Calculated properties

β-Si3N4(0001) with 6.0 NH2 and 6.0 NH per nm², band of the N-H stretch of hydrogen-bonded NH bonded to two Si (one mode per cell) at the reacting site after the step Ru(chd)(CO)3 → Ru(chd)(CO)2* + CO (chd = 1,3-cyclohexadiene), 1.5 nm² cell | PBEsol (remark: not checked against measurements; the product may have lower forms) | IR intensity per cell from the dynamic dipole normal to the surface: 19 km/mol
Q³ α-cristobalite SiO2(101) surface (4.9 SiOH nm⁻²), band of the O-H stretch of weakly hydrogen-bonded OH bonded to Si (the lower in wavenumber of 2 such; one mode per cell) at the reacting site before the step Mg-O-H* + Hf(NMe2)4 → Mg-O-Hf(NMe2)3* + HNMe2 (earlier: MgCp2 binds at O-H and loses Cp as CpH, then H2O replaces the grafted group's Cp with OH, releasing CpH), 1.6 nm² supercell | rev-vdW-DF2 (remark: not checked against measurements; other bonds also changed, which the equation doesn't show) | IR intensity per cell from the dynamic dipole normal to the surface: 0.1 km/mol
a-InGaZnO4 with 6.9 surface OH sites per nm², band of the twist of CH2 bonded to C and N (mixed with the wag of CH2 bonded to C and N; the higher in wavenumber of 2 such; one mode per cell) at the reacting site before the step O-SiH2(NEt2)* + H2O → O-SiH2(OH)* + HNEt2 (earlier: SiH2(NEt2)2 binds at O-H and loses NEt2 as HNEt2), 1.2 nm² supercell | r2SCAN+rVV10 (remark: not checked against measurements; one small patch, and a learned potential made the glass) | IR intensity per cell from the dynamic dipole normal to the surface: 0.1 km/mol
Si(100)-(2×1), with one NH2 and one H on each dimer, and every NH2 on the same side of the row, band of the rock of NH2 bonded to Si (4 modes per cell) at the reacting site before the step N-H* + HfCl4 → N-HfCl3* + HCl, 1.2 nm² cell | r2SCAN+rVV10 (remark: not checked against measurements) | IR intensity per cell from the dynamic dipole normal to the surface: 0.0 km/mol